HSE06 predicts that LuSiBO5 (P21/c) has a computed least direct gap of 6.94 eV.
r2SCAN predicts that SrGa2(SeO3)4 (P-1, No. 2) has a formation energy of -1.49 eV per atom.
r2SCAN predicts that sodium orthovanadate (Na3VO4) (Pnma, No. 62) has a formation energy of -2.31 eV per atom. Experiment gives Na3VO4 (phase not stated) a formation enthalpy of -2.278 eV/atom (298 K).
HSE06 gives Mg9Hg8Br18 (P-31m, No. 162) a computed least direct gap of 1.64 eV and a computed band gap with spin-orbit coupling of 0.91 eV.
the study of a defect in DD-RSH-CAM (with r2SCAN's lattice and size correction) gives H_i in Na4LiInO4 (Pmmn, No. 59) an interstitial hydrogen's donor level below the conduction-band bottom, by DD-RSH-CAM of 0.66 eV, a defect's acceptor level by DD-RSH-CAM, above the valence-band top of 5.37 eV, a defect's deepest level by DD-RSH-CAM, from the nearer band edge of 0.66 eV and a formation energy of interstitial H⁺ at the valence-band top, from H2 gas, by DD-RSH-CAM of -3.68 eV.
r2SCAN gives Ca3Cd(O2)4(10-2) surface (P2, No. 3) a surface energy of 1.04 J/m².
r2SCAN gives BaSr2Nb6F20 (C2/c, No. 15) a bulk modulus of 36 GPa.
r2SCAN predicts that the (01-12) face of lutetium fluoride (LuF3) (P-3c1, No. 165) has a surface energy of 0.85 J/m².
HSE06, as a correction to r2SCAN predicts that the (001) surface of BaGe2O5 (Cmce) has an electron affinity by HSE06 of 1.86 eV and an ionisation energy by HSE06 at the most stable face of 5.82 eV.
r2SCAN predicts that Lu2Ti2O5Se2 (R3m, No. 160) has a magnetic moment of 0.00 μB per atom.
r2SCAN gives Mn2CoGa (Imm2, No. 44) a density of 7.56 g/cm³, an energy above competing phases of 40 meV/atom, a cohesive energy of 3.74 eV/atom and a states at Fermi level of 0.29 per eV per atom.
r2SCAN predicts that Ca4Sc3Ir2O4 (I4/mmm, No. 139) has a magnetic moment of 0.00 μB per atom.
r2SCAN gives Ba24Zr3RuO31S (Pmm2, No. 25) (remark: the magnetic order is undecided) a largest atomic moment of 1.17 μB, a magnetisation of 0.02 T and a lead of parallel spins over the best other order of 0.0 meV per magnetic atom.
r2SCAN+U predicts that CaMnAlO4 (Pc) has a formation energy of -2.89 eV per atom.
r2SCAN predicts that Ti2TcFe(01-12) surface (R-3m, No. 166) has a surface energy of 2.76 J/m².
r2SCAN+rVV10 predicts that Li4CdGe2TeSe6 (Cc, No. 9) has a magnetic moment of 0.00 μB per atom.